Simulation summary

[r2SCAN] tetragonal MnFeAl (1 0 0) surface (P4/nmm), 5.6 Å thick: surface energy σ = 2.00 J/m^2
[r2SCAN+D3(BJ)] orthorhombic Zr2TiGeO8 (Cmmm): volume = 11.3 Å³ per atom
[HSE06] LuScMn2Fe2C4 (C2): volume = 10.5 Å³ per atom
[r2SCAN] rhombohedral RbNbCl6 (11-20) surface (R-3m), 4.8 Å thick: theoretical lowest direct band-gap energy E_dir = 2.710 eV
[HSE06] CoIn6 (P4/mmm), neutral Co vacancy, 28-atom cell: DOS within ~0.4 eV of EF = 0.461 states/eV per atom
[r2SCAN] AgCu2Al (P4mm), neutral Al vacancy, 32-atom cell: average outward breathing displacement of the defect's nearest neighbours = -0.065 angstrom, maximum host-atom displacement = 0.129 angstrom
[PET-OMAD-S (machine-learned potential)] trigonal Y3Rh2NiIn3 (P31m), Lu_Y, 1 of 9 replaced: substitution energy = 0.17 eV
[r2SCAN] monoclinic Cd6SSe2Te3 (Cm), Mg_Cd (site 5 of 6), 1 of 18 replaced: cell parameter a = 16.47 angstrom, b = 4.452 angstrom, c-axis length = 10.58 angstrom, average distance from the dopant site to its 4 nearest neighbors = 2.590 angstrom, relative change in mean atomic volume = -0.497 %
[SevenNet-l3i5 (machine-learned potential)] monoclinic AgGaS2O8 (C2/m): enthalpy of formation = -1.28 eV/atom
[HSE12s] tetragonal CaCu2GeSe4 (1 0 0) surface (I-42m), 12.2 Å thick: EA = 3.70 eV
[r2SCAN+rVV10] RuNi2Ga3 (P4/mmm), (110) surface, 8.5 Å film: DOS within ~0.2 eV of EF = 0.413 states/eV per atom
[rVV10] trigonal HfSn4S3Se7 (P3m1), H_i^0, 45-atom host supercell: theoretical HOMO-LUMO energy gap ΔEHL = 0.000 eV